DFT results

* gillespite-type SrCrSi$_{4}$O$_{10}$: r2SCAN+U vibrational Helmholtz free energy at 50 K 92 meV per atom, vibrational Helmholtz free energy at 100 K 90 meV per atom, vibrational Helmholtz free energy at 200 K 82 meV per atom, vibrational Helmholtz free energy at 298 K 67 meV per atom, vibrational Helmholtz free energy at 600 K -8 meV per atom, vibrational Helmholtz free energy at 1000 K -160 meV per atom
* Cd1 Sb2 Sn1 in I$\bar{4}$2d: r2SCAN+rVV10 vibrational Helmholtz free energy at 50 K 19 meV per atom, vibrational Helmholtz free energy at 100 K 12 meV per atom, vibrational Helmholtz free energy at 200 K -18 meV per atom, vibrational Helmholtz free energy at 298 K -59 meV per atom, vibrational Helmholtz free energy at 600 K -228 meV per atom, vibrational Helmholtz free energy at 1000 K -513 meV per atom
* Cu3 Se1 Ta1 Te3 in R3m: r2SCAN+rVV10 vibrational Helmholtz free energy at 50 K 25 meV per atom, vibrational Helmholtz free energy at 100 K 19 meV per atom, vibrational Helmholtz free energy at 200 K -5 meV per atom, vibrational Helmholtz free energy at 298 K -40 meV per atom, vibrational Helmholtz free energy at 600 K -191 meV per atom, vibrational Helmholtz free energy at 1000 K -452 meV per atom
* Ag2 Ge1 O3 in Cmc2$_{1}$: r2SCAN vibrational Helmholtz free energy at 50 K 53 meV per atom, vibrational Helmholtz free energy at 100 K 48 meV per atom, vibrational Helmholtz free energy at 200 K 30 meV per atom, vibrational Helmholtz free energy at 298 K 3 meV per atom, vibrational Helmholtz free energy at 600 K -117 meV per atom, vibrational Helmholtz free energy at 1000 K -333 meV per atom
* monoclinic MnGa$_{2}$S$_{4}$: r2SCAN vibrational Helmholtz free energy at 50 K 40 meV per atom, vibrational Helmholtz free energy at 100 K 36 meV per atom, vibrational Helmholtz free energy at 200 K 21 meV per atom, vibrational Helmholtz free energy at 298 K -5 meV per atom, vibrational Helmholtz free energy at 600 K -125 meV per atom, vibrational Helmholtz free energy at 1000 K -343 meV per atom
* ordered Mg$_{0.5}$Zn$_{0.5}$O in I$\bar{4}$2d: r2SCAN vibrational Helmholtz free energy at 50 K 67 meV per atom, vibrational Helmholtz free energy at 100 K 66 meV per atom, vibrational Helmholtz free energy at 200 K 58 meV per atom, vibrational Helmholtz free energy at 298 K 43 meV per atom, vibrational Helmholtz free energy at 600 K -40 meV per atom, vibrational Helmholtz free energy at 1000 K -205 meV per atom
* monoclinic Na$_{2}$B$_{12}$H$_{12}$: r2SCAN vibrational Helmholtz free energy at 50 K 183 meV per atom, vibrational Helmholtz free energy at 100 K 182 meV per atom, vibrational Helmholtz free energy at 200 K 177 meV per atom, vibrational Helmholtz free energy at 298 K 170 meV per atom, vibrational Helmholtz free energy at 600 K 128 meV per atom, vibrational Helmholtz free energy at 1000 K 34 meV per atom
* WF5 in C2/c: r2SCAN+U+rVV10 vibrational Helmholtz free energy at 50 K 53 meV per atom, vibrational Helmholtz free energy at 100 K 50 meV per atom, vibrational Helmholtz free energy at 200 K 33 meV per atom, vibrational Helmholtz free energy at 298 K 9 meV per atom, vibrational Helmholtz free energy at 600 K -105 meV per atom, vibrational Helmholtz free energy at 1000 K -313 meV per atom
* Ag2 Cd1 Ge1 S4 in I$\bar{4}$2m: r2SCAN vibrational Helmholtz free energy at 50 K 32 meV per atom, vibrational Helmholtz free energy at 100 K 26 meV per atom, vibrational Helmholtz free energy at 200 K 3 meV per atom, vibrational Helmholtz free energy at 298 K -31 meV per atom, vibrational Helmholtz free energy at 600 K -176 meV per atom, vibrational Helmholtz free energy at 1000 K -427 meV per atom
* PrScO3 in Pnma: r2SCAN vibrational Helmholtz free energy at 50 K 60 meV per atom, vibrational Helmholtz free energy at 100 K 58 meV per atom, vibrational Helmholtz free energy at 200 K 49 meV per atom, vibrational Helmholtz free energy at 298 K 32 meV per atom, vibrational Helmholtz free energy at 600 K -59 meV per atom, vibrational Helmholtz free energy at 1000 K -235 meV per atom
* Al2 Ca2 O5 in Fmmm: r2SCAN vibrational Helmholtz free energy at 50 K 75 meV per atom, vibrational Helmholtz free energy at 100 K 74 meV per atom, vibrational Helmholtz free energy at 200 K 68 meV per atom, vibrational Helmholtz free energy at 298 K 55 meV per atom, vibrational Helmholtz free energy at 600 K -19 meV per atom, vibrational Helmholtz free energy at 1000 K -172 meV per atom
* L12 Mn3Sb in Pm-3m: r2SCAN vibrational Helmholtz free energy at 50 K 27 meV per atom, vibrational Helmholtz free energy at 100 K 23 meV per atom, vibrational Helmholtz free energy at 200 K 2 meV per atom, vibrational Helmholtz free energy at 298 K -30 meV per atom, vibrational Helmholtz free energy at 600 K -171 meV per atom, vibrational Helmholtz free energy at 1000 K -418 meV per atom